Task: estimate the detailed balance with unit sticking on optB88-vdW//rev-vdW-DF2 result for a MoI4 surface species on tetragonal MoSi2(110) with Mo and Si in the outermost layer (remark: the same calculation in rev-vdW-DF2 missed its lab check on binding energies).
Answer: lg(k_des/s⁻¹) at T = 200 °C -42.9, lg(k_des/s⁻¹) at T = 300 °C -32.2 and lg(k_des/s⁻¹) at T = 400 °C -24.6

Task: estimate the transition-state theory on rev-vdW-DF2//r²SCAN+rVV10 result for the reaction Si2H6(g) → SiH3* + SiH3* (dissociative adsorption) at the two atoms of one dimer (bare Si and bare Si) on otherwise H-covered Si0.25Ge0.75(001)-2×1, strained to the lattice of Si (−3.0%) (2.36 nm² cell) (remark: r2SCAN+rVV10 missed its lab check on barriers; one random arrangement of the alloy).
Answer: lg(r/s⁻¹) per free surface site, gas → TS, 1 Torr, 300 °C 0.8, lg(r/s⁻¹) per free surface site, gas → TS, 1 Torr, 400 °C 0.9, lg(r/s⁻¹) per free surface site, gas → TS, 1 Torr, 500 °C 1.0, log10 of the rate constant in s⁻¹ from the adsorbed state at 300 °C 8.0, log10 of the rate constant in s⁻¹ from the adsorbed state at 400 °C 8.6 and log10 of the rate constant in s⁻¹ from the adsorbed state at 500 °C 9.0

Task: estimate the ωB97M-V//ωB97X-D3(BJ) result for the gas-phase dissociative ionization e⁻ + AlEt3 → AlEt2 + C2H5⁺ + 2 e⁻ (remark: not checked against measurements).
Answer: thermodynamic energy threshold E_thr at 0 K 11.35 eV

Task: estimate the DFT-r2SCAN result for an O atom (bonded to 1 In and 3 Zn; 3.73 Å from the defect) at interstitial H (charge -1; as a hydroxyl; nearest metals Zn at 2.2 Å, In at 2.4 Å, Zn at 2.5 Å, In at 2.6 Å and Zn at 2.6 Å) in amorphous In-Zn oxide (In:Zn = 1:3) (remark: such values missed their lab check; a learned potential made the glass; it may ionize in a larger cell; metals trap two of the electrons, and in HSE06 such forms are almost never as stable as charge +1; includes a lasting rearrangement of the glass).
Answer: C_Q (e²qQ/h) of ¹⁷O 1.10 MHz and electric-field-gradient (EFG) asymmetry η 0.74

Q: What does ωB97X-D3(BJ) give for gaseous Rh(NMe2)⁻ (doublet, anion of: (dimethylamido)rhodium)?
A: The vibrational zero-point energy is 2.166 eV.

Task: estimate the DD-PBE0 on r²SCAN geometries result for amorphous SiBCN with 8% H and one added Na atom (EF = Eg/2 above the VBM) (remark: not checked against measurements; the glass is a bond-switching model; the guest binds to a flaw of the glass in some cells).
Answer: lowest-energy charge state 1 e

Q: What does RPBE on r²SCAN geometries give for vacancy-mediated aluminum diffusion in tetragonal TiTaN2 in No. 141 (atomically ordered alloy, impurity substituting for nitrogen and paired with a vacant nitrogen site) (remark: not checked against measurements)?
A: The vacancy–solute binding energy, positive for attraction is 0.69 eV.

Q: What does r²SCAN+rVV10 give for molybdenum on the cadmium site in wurtzite cadmium selenide?
A: The Bader charge of the Mo atom in charge state +2 is 1.31 e, the Bader charge of the Mo atom in charge state +1 is 1.20 e and the Bader charge of the Mo atom in charge state 0 is 1.01 e.